Q: What does DFT (PBEsol) give for an Ir atom occupying a Si lattice site in β-silicon nitride (P63/m) (q = +1) (remark: its small supercell probably lowers the symmetry)?
A: The minimum principal value of the onsite force-constant tensor Φii of the iridium atom is 19.4 eV/Å², the intermediate principal value of the onsite force-constant tensor Φii of the iridium atom is 38.9 eV/Å² and the largest eigenvalue of the on-site force-constant matrix of Ir is 51.7 eV/Å².